Computed values

At the r²SCAN level, rhombohedral CuAgGa₂ (R3m) shows an interband ε2 (0.5 eV) of 114, an interband ε2 (0.75 eV) of 66, an interband ε2 (1 eV) of 45, an interband ε2 (1.25 eV) of 25, an interband ε2 (1.5 eV) of 22 and an interband ε2 (2 eV) of 17.